With HISS, we obtain for H_i in a-InGaZnO4 (168-atom supercell, sample 4, EF at the CBM, referenced to ½H2) (remark: a learned potential made the glass; not checked against measurements) a formation energy at the most stable site (charge +1) of -0.90 eV and a formation energy at the most stable site (charge -1, counting only the hydride at -1) of 0.20 eV.

With scalar-relativistic PBE0, we obtain for the H + Co system (two neutral atoms in free space) (lowest state found, E(AB) − E(A) − E(B)) (remark: not checked against measurements) an interaction energy (0.25 Å apart) of 395.7 eV, an interaction energy (0.3 Å apart) of 257.2 eV, an interaction energy (0.35 Å apart) of 171.7 eV, an interaction energy (0.4 Å apart) of 117.5 eV, an interaction energy (0.45 Å apart) of 82.31 eV and an interaction energy (0.5 Å apart) of 58.81 eV.

Calculations on Si-terminated PtSi(011) with one Pt atom 4.0 Å below the surface replaced by Al (axis convention b < a < c) with RPBE on rescaled rev-vdW-DF2 geometries (remark: the same calculation in rev-vdW-DF2 missed its lab check on pure metals) yield a substitution energy (Al taken from solid Al, Pt returned to solid Pt) of 1.82 eV.

Calculations on Sc dopant on the Hf site at the 180° (010) domain wall in orthorhombic Pca2_1 Hf0.5Zr0.5O2 (Pbca-type DW (tetragonal-mode reversal, no polar-layer shift), alternating (001) cation planes, charge state -1, defect site (0, 0, 0) of the nonpolar parent, 53 Å² of DW per defect, DW migration with O crossing the cation plane) with r²SCAN on r²SCAN+rVV10 geometries (remark: not checked against measurements; uncorrected for its images' field, which can attract the wall) yield a barrier for the wall to step through the defect (easier direction) of 0.845 eV, a barrier for the wall to step through the defect (harder direction) of 0.849 eV, a highest overall climb for the wall to pass the defect (easier direction) of 0.845 eV and a highest overall climb for the wall to pass the defect (harder direction) of 0.849 eV.

Calculations on reacted MoOCl4 (split into ClMoO (on Ru) and 3 × Cl (on Ru)) on bare Ru(0001) surface (at a coverage of 0.99/nm²) with r²SCAN on r²SCAN+rVV10 geometries (remark: other products may be lower) yield a work function with the adsorbate of 5.16 eV.

Calculations on an O atom (bonded to 3 Ga at 1.80 to 1.94 Å) in amorphous indium gallium oxide with an atomic In:Ga ratio of 1:5 (pristine structure from quench run 1) with LAK on r²SCAN geometries (remark: such values missed their lab check; a learned potential made the glass) yield a quadrupole coupling C_Q of ¹⁷O of 3.81 MHz.

Calculations on Si–O bond hydrolysis of Si(CH3)3-OSi(CH3)3 in water (model with 3 extra explicit waters, reacting directly in pure water without forming an adduct) with LC-ωPBE-D3(BJ)/SMD//B3LYP-D4 (remark: this method missed its lab check; the change with temperature is unreliable) yield a log10 of the Eyring rate per bond in s⁻¹ (80 °C, in pure water) of -13.0 and a log10 of the Eyring rate per bond in s⁻¹ (160 °C, in pure water) of -10.1.

Calculations on an isolated Cd atom on suspended single-layer h-BN with a V_B defect whose 3 nearest-neighbour atoms are replaced by O with r²SCAN+rVV10 (remark: this method missed its lab check) yield a binding energy (at its deepest site, against the free atom, positive if bound) of 0.22 eV, an energy relative to the free atom (at the transition state for passing through) of 4.31 eV, an energy relative to bulk Cd (at its deepest site) of 1.11 eV, an energy relative to bulk Cd (at the transition state for passing through) of 5.64 eV, an energy relative to an adatom on the pristine sheet (at its deepest site) of -0.04 eV and an energy relative to an adatom on the pristine sheet (at the transition state for passing through) of 4.48 eV.